| formula | functional | result |
|---|---|---|
| H3Si-OCH3 | ωB97M-V (PySCF) | dissociation energy of the Si–O bond 4.694 eV |
| compound H2FSi–OSiH3 | CCSD(T) at the basis limit | dissociation energy of the Si–O bond 6.070 eV; ΔE_rxn with atomic F -0.880 eV; ΔE_rxn (with CF radical) -1.756 eV |
| (HO)3Si-OSiH3 | CCSD(T) at the basis limit | dissociation energy of the Si–O bond 6.300 eV; ΔE_rxn with atomic F -0.891 eV; ΔE_rxn (with CF radical) -1.767 eV |
| compound (HO)3Si–OH | ωB97M-V (Psi4, def2-TZVPD, basis: jun-cc-pV(Q+d)Z) | dissociation energy of the Si–O bond 5.934 eV |